With BEEF-vdW, we obtain for Li3Sn (space group Fm-3m) (at a pressure of 3 GPa) a mean atomic volume of 16.2 A^3/atom.

Calculations on ordered Sn2.5Si0.5Pb2 (space group R3m) with r2SCAN meta-GGA yield a mean atomic volume of 36.2 A^3/atom.

With DFT (PBEsol), we obtain for Rh2Ni (space group Immm) a mean atomic volume of 12.5 A^3/atom.

With r2SCAN meta-GGA, we obtain for Sb4GaNAs4 (space group I-4) a mean atomic volume of 24.7 A^3/atom.